TaNaO₂ in P6₃/mmc, no. 194 was studied in GGA-PBEsol, where its θD from the mean sound velocity equals 528.5 K. Ag3Cu3Sn2 in Pmmm was studied in r²SCAN, where its θD from the mean sound velocity equals 215.7 K. Within MACE-MPA-0 (machine-learned potential), SrAg2Te2 in I4/mmm is found to have a θD from the mean sound velocity of 127.1 K. Within r²SCAN, Sc₂AgAsSe₂ in I4̄m2, no. 119 is found to have a θD from the mean sound velocity of 156.5 K. ZnRhSi2 in Pmmn was studied in GGA-PBEsol, where its θD from the mean sound velocity equals 344.6 K. Pt₃V in P6₃/mmc, no. 194 was studied in MEAM (force field), where its θD from the mean sound velocity equals 310.0 K. Within r²SCAN, Tl2CdGeS4 in I-42m is found to have a θD from the mean sound velocity of 164.6 K. Within r²SCAN, KCsGe₂H₆ in Pm, no. 6 (at the lattice parameters of RbKGe₂H₆) is found to have a θD from the mean sound velocity of 202.8 K. Within HSE, HgLi₂GeS₂Se₂ in Fmm2, no. 42 (at the lattice parameters of Li₂HgSiS₂Se₂) is found to have a θD from the mean sound velocity of 230.6 K. Within SevenNet-0 (machine-learned potential), Al₂Ga₃N₂P₃ in Cm, no. 8 is found to have a θD from the mean sound velocity of 388.4 K. Mg2LuSbO6 in R3 was studied in GGA-PBEsol, where its θD from the mean sound velocity equals 534.6 K. Sc3S4 in Cmmm was studied in r²SCAN, where its θD from the mean sound velocity equals 508.2 K.